DFT results

Calculations on ordered GeS<sub>0.5</sub>Te<sub>0.5</sub> (Cm) (-3% biaxial strain in the (100) plane, other dimensions held) with PBEsol yield a strain energy E<sub>s</sub> of 18.10 meV per atom and an average in-plane normal stress (+ tensile, − compressive) of -4.533 GPa. Calculations on rock salt LiH (+0.8% uniaxial strain along [111]) with PET-OMAD-S (machine-learned potential) yield a strain energy E<sub>s</sub> of 0.136 meV per atom and a σ (uniaxial, tension positive) of 0.754 GPa.